Simulation summary

At the hybrid DFT (HSE06) level, tetragonal NaCaP in P4/nmm shows a theoretical minimum direct band gap of 2.096 eV.

According to SevenNet-l3i5 (machine-learned potential), Ti4ZrCu in P4/mmm (remark: doubtful: it relaxed to a cell whose proportions differ from the given one's by over 8%) has a volume of 17.4 Å³/atom.

According to HSEsol, monoclinic Sn5Si3 in Cm has a theoretical VBM–CBM gap of 0.49 eV.

At the DFT (r2SCAN) level, SiGe8C in R3m shows a lowest Γ-point phonon frequency excluding acoustic modes (imaginary reported as negative) of 52.92 cm-1.

At the optB88-vdW+U level, KSrNb2O6 in P4/mmm shows a DOS near EF (about ±0.2 eV) of 0.185 states/eV per atom.

According to DFT (r2SCAN), CsCl-type FeSi (ε_biax = +3% in the (001) plane) has a lowest Γ-point phonon frequency excluding acoustic modes (imaginary reported as negative) of 299.3 cm-1.

At the rSCAN level, tetragonal MgLi2SnSe4 in I-4 (remark: doubtful: it includes the strain energy of another functional's geometry) shows a ΔHf of -1.10 eV per atom.

At the WC level, orthorhombic ZrZnInAl in Pmmm shows a DOS near EF (about ±0.2 eV) of 0.268 states/eV per atom and an average band velocity magnitude at EF of 7.874 10⁵ m/s.